According to r2SCAN+rVV10, a gain peak (mostly the Si-H stretch of SiH bonded to two Cl and Si) in the infrared difference spectrum (after less before, reacting groups only, field normal to the surface, 20 cm-1 line width) of the step SiH2Cl2(g) → SiHCl2* + H* (at an adatom and the nearest rest atom (bare Si and bare Si)) on clean Si(111)-2×2 with adatoms (1.5 nm² cell) (remark: not checked against measurements; the product may have lower forms) has an IR intensity increase ΔI per cell, as one line of the same peak height of 24 km/mol.
At the r2SCAN+rVV10 level, a gain peak (mostly the antisymmetric deformation of CH3 bonded to C) in the infrared difference spectrum (after less before, reacting groups only, field normal to the surface, 20 cm-1 line width) of the step O-H* + SiMe3(OEt) → O-SiMe2(OEt)* + CH4 on hydroxylated (101) face of α-cristobalite SiO₂ with 4.9 OH nm⁻² present as single silanols (1.6 nm² cell) (remark: not checked against measurements; the product may have lower forms) shows an IR intensity increase ΔI per cell, as one line of the same peak height of 2.5 km/mol.